Compound, Symmetry, Method, Result
GaZnV6, "Amm2, No. 38", r2SCAN, absolute value of eQV_zz/h at the gallium nucleus 1.50 MHz; maximum gallium nuclear quadrupole resonance (NQR) frequency 0.755 MHz
Ta2CoRa3O9, "P-3m1, No. 164", r2SCAN+U, absolute value of eQV_zz/h at the tantalum nucleus 224 MHz; maximum tantalum nuclear quadrupole resonance (NQR) frequency 48.0 MHz
PtNi2Sr, "R-3m, No. 166", r2SCAN, absolute value of eQV_zz/h at the nickel nucleus 14.0 MHz; maximum nickel nuclear quadrupole resonance (NQR) frequency 7.01 MHz
CaZn2GaAl, I-4m2, r2SCAN, absolute value of eQV_zz/h at the zinc nucleus 9.15 MHz; maximum zinc nuclear quadrupole resonance (NQR) frequency 2.71 MHz; Vzz at the Ga nucleus -2.57 ×10²¹ V/m²; EFG asymmetry parameter η at the Ga site 0.00; absolute value of eQV_zz/h at the gallium nucleus 10.6 MHz; maximum gallium nuclear quadrupole resonance (NQR) frequency 5.32 MHz
Pd2RuNb, "P4/mmm, No. 123", r2SCAN, absolute value of eQV_zz/h at the ruthenium nucleus 55.9 MHz; maximum ruthenium nuclear quadrupole resonance (NQR) frequency 16.8 MHz; Vzz at the Pd nucleus -4.11 ×10²¹ V/m²; EFG asymmetry parameter η at the Pd site 0.19; absolute value of eQV_zz/h at the palladium nucleus 65.6 MHz; maximum palladium nuclear quadrupole resonance (NQR) frequency 19.5 MHz
SrIrSb, Pnma, r2SCAN, absolute value of eQV_zz/h at the antimony nucleus 103 MHz; maximum antimony nuclear quadrupole resonance (NQR) frequency 30.6 MHz
BiSbSe3, "Pnma, No. 62", r2SCAN+rVV10, absolute value of eQV_zz/h at the antimony nucleus 192 MHz; maximum antimony nuclear quadrupole resonance (NQR) frequency 57.4 MHz
RhNi2CaB, "P4/mmm, No. 123", r2SCAN, absolute value of eQV_zz/h at the nickel nucleus 8.11 MHz; maximum nickel nuclear quadrupole resonance (NQR) frequency 4.26 MHz; Vzz at the Rh nucleus -5.56 ×10²¹ V/m²; EFG asymmetry parameter η at the Rh site 0.00; Vzz at the B nucleus -0.14 ×10²¹ V/m²; EFG asymmetry parameter η at the B site 0.00
Zr2Sc2N3, "C2/m, No. 12", r2SCAN, absolute value of eQV_zz/h at the zirconium nucleus 27.1 MHz; maximum zirconium nuclear quadrupole resonance (NQR) frequency 8.13 MHz
C12H8BrFO, Cc, r2SCAN+rVV10, absolute value of eQV_zz/h at the bromine nucleus 547 MHz; maximum bromine nuclear quadrupole resonance (NQR) frequency 274 MHz; Vzz at the F nucleus 27.6 ×10²¹ V/m²; EFG asymmetry parameter η at the F site 0.16
InLa4, "I4/m, No. 87", r2SCAN, absolute value of eQV_zz/h at the indium nucleus 7.62 MHz; maximum indium nuclear quadrupole resonance (NQR) frequency 1.27 MHz
SnScCsF6, "P3, No. 143", r2SCAN, absolute value of eQV_zz/h at the scandium nucleus 16.2 MHz; maximum scandium nuclear quadrupole resonance (NQR) frequency 3.47 MHz; Vzz at the Sn nucleus -15.3 ×10²¹ V/m²; EFG asymmetry parameter η at the Sn site 0.00
TiAs2Te6, C2/m, r2SCAN+rVV10, absolute value of eQV_zz/h at the arsenic nucleus 37.5 MHz; maximum arsenic nuclear quadrupole resonance (NQR) frequency 18.9 MHz
NiCoTiGe, "I-4m2, No. 119", r2SCAN, absolute value of eQV_zz/h at the cobalt nucleus 18.1 MHz; maximum cobalt nuclear quadrupole resonance (NQR) frequency 3.89 MHz; Vzz at the Ni nucleus -2.36 ×10²¹ V/m²; EFG asymmetry parameter η at the Ni site 0.00; absolute value of eQV_zz/h at the nickel nucleus 9.24 MHz; maximum nickel nuclear quadrupole resonance (NQR) frequency 4.62 MHz
NpScSr2O6, "P21/c, No. 14", r2SCAN+U, absolute value of eQV_zz/h at the scandium nucleus 2.81 MHz; maximum scandium nuclear quadrupole resonance (NQR) frequency 0.600 MHz
Ca2BiPtO6, P21/c, r2SCAN, absolute value of eQV_zz/h at the bismuth nucleus 67.3 MHz; maximum bismuth nuclear quadrupole resonance (NQR) frequency 10.9 MHz